DFT results

the reactant complex of the gas-phase reaction Si(OCH3)3(CH2CH2CH3) + SiF(OH)(OSiH3)2 → Si(OCH3)2(CH2CH2CH3)(OSiF(OSiH3)2) + CH3OH, singlet; second reactant: a molecular model of a silanol beside a fluoride; surface modeled: silica by PW6B95-D3(BJ)//ωB97X-D3(BJ) (remark: not checked against measurements) => enthalpy at 298 K with respect to the infinitely separated reactants -53.0 kJ mol⁻¹
NO on unpassivated RuAl(110), coverage 1.00 per nm², intact by RPBE (remark: at best metastable, as a reacted form is lower in r2SCAN+rVV10) => closest bonding distance of adsorbate N to surface Ru 1.77 angstrom
Si–N scission reaction between F⁻ and a water-solvated silicon nitride cluster (Si(NH2)2F-NHSiH3), 6 further explicit waters, etchant at 1 mol/L, associative path by r²SCAN-D4/SMD//B3LYP-D4 (remark: this method missed its lab check) => ΔG(INT7) vs. separated reactants (adduct, 25 °C) 11.1 kJ mol⁻¹, Gibbs energy of the eighth transition state relative to the separated reactants (H transfer, 25 °C) 11.0 kJ/mol, Gibbs energy of the eighth intermediate relative to the separated reactants (adduct, 25 °C) 17.0 kJ/mol, ΔG of the product complex vs. separated reactants (25 °C) -28.5 kJ mol⁻¹
gas-phase dissociation GaMe(NH2)⁺ → Ga(NH2)⁺ + CH3 by ωB97M-V//ωB97X-D3(BJ) (remark: not checked against measurements) => dissociation energy (T = 0 K) 3.33 eV
Mo in Im-3m, averaged over orientations, single crystal with fully diffuse surfaces by PBEsol + a Boltzmann size-effect model => ρ_film (5 nm, 295 K) 10.9 μΩ-cm, ρ_film (10 nm, 295 K) 8.13 μΩ-cm, ρ_film (20 nm, 295 K) 6.64 μΩ-cm, ρ_film (50 nm, 295 K) 5.73 μΩ-cm
OH-terminated α-cristobalite SiO2(101), 4.9 single SiOH/nm², reaction O-Zr(C5H5)(NMe2)2* + NH3 → O-Zr(C5H5)(NH2)(NMe2)* + HNMe2 (co-reactant's ligand exchange; following O-H* + ZrCp(NMe2)3 → O-Zr(C5H5)(NMe2)2* + HNMe2; the grafted Zr is bonded to one O of the surface), 1.63 nm² cell by rev-vdW-DF2//r²SCAN+rVV10 (remark: not checked against measurements; other bonds change too) => reaction energy from separated reactants to separated products 0.24 eV, energy change from separated reactants to products still adsorbed on the surface -0.31 eV, energy needed to release the adsorbed product into the gas phase 0.54 eV
initially bare a-InGaZnO4 with 3.4 HBr adsorbed per nm², 1.16 nm² cell by r²SCAN+rVV10 (remark: a rebuilt layer, which a real surface needn't reach; from a provisional projection; one patch of a glass that a learned potential made) => mean H-O ICOHP for added H bonded to 1 O -9.24 eV, mean H-O bond order (ICOBI) for added H bonded to 1 O 0.77
dissociative electron capture by gaseous SiFI3 to give SiFI2⁻ and atomic iodine by CCSD(T)//ωB97X-D3(BJ) (remark: not checked against measurements) => 0 K thermochemical limit for the reaction -0.17 eV
interstitial W atom inside a free-standing 2H-WSe2 monolayer at +4% biaxial strain by dielectric-dependent range-separated hybrid r²SCAN (remark: the same atoms are lower as another defect; such values missed their lab check) => ε(0/-) − E_v 1.77 eV, E_c − ε(0/-) 0.18 eV, position of the 0/-1 defect transition level relative to E_vac -4.08 eV
4H-SiC (P63mc) with Al on 6.25% of the C sites (3.0×10²¹ cm⁻³), periodic array of neutral dopants, site beside 4 Si (hexagonal), at the undoped r2SCAN lattice, site symmetry 3m, no spin-orbit coupling by HSE06 on r²SCAN geometries (remark: not checked against measurements; another form is close in energy, and other methods may prefer it) => calculated mean energy of the lowest minority-spin impurity band in the gap (above the valence band edge) 0.76 eV, calculated bottom of the lowest minority-spin impurity band in the gap (above the valence band edge) 0.11 eV, calculated top of the lowest minority-spin impurity band in the gap (above the valence band edge) 1.17 eV, occupancy of the lowest minority-spin impurity band in the band gap 100 %, share on Al of the lowest minority-spin impurity band in the gap 20 %, percentage of the lowest-energy minority-spin dopant-induced gap band residing on atoms next to aluminum 36 %
Na interstitial in a-ZrO2, Fermi level at mid-gap by r²SCAN (remark: not checked against measurements; a learned potential made the glass) => thermodynamically stable charge state 1 e
the gas-phase reaction MgCp(SH) → MgCp + SH by a collision-limit estimate on ωB97M(2)//PBE0-D3(BJ) (remark: not checked against measurements) => upper bound on log10(k∞/s⁻¹) at 200 °C -22.1, upper bound on log10(k∞/s⁻¹) at 300 °C -15.4, upper bound on log10(k∞/s⁻¹) at 400 °C -10.7
180° domain wall on the (100) plane in tetragonal PbTiO3, at +2% biaxial strain across the polar axis by r²SCAN (remark: not checked against measurements; the cell's two walls may interact) => wall energy 232.1 mJ/m², domain-wall motion barrier per unit wall area 162.3 mJ/m²
single gas-phase pair of neutral Al atoms, lowest electronic state found, head-on collision, by centre-of-mass energy by scalar-relativistic LDA (remark: not checked against measurements) => closest-approach distance at 1000 eV 0.3659 angstrom, closest-approach distance at 3000 eV 0.2253 angstrom
near-interface Ga dangling bond with three N back-bonds at Si3N4 on both polar faces of GaN, 0.6 Å into the GaN from interface 1, the Ga face, (0001), of GaN against Si3N4 by r²SCAN (remark: one site in one model; shallow levels aren't counted) => stable defect charge at E_F − E_V = 0, with E_V that of GaN 1 e, stable charge state at the CBM of GaN 0.00 e
gaseous SnMe3(NMe2), name: (dimethylamido)trimethyltin by binary-encounter-Bethe (BEB) theory on Hartree-Fock orbitals with an ωB97M-V threshold (remark: not checked against measurements) => total electron ionization cross section at 50 eV 19.8 Å², total electron ionization cross section at 70 eV 20.8 Å², total electron ionization cross section at 100 eV 20.0 Å², total electron ionization cross section at 200 eV 15.6 Å², total electron ionization cross section at 500 eV 9.03 Å², total electron ionization cross section at 1000 eV 5.43 Å²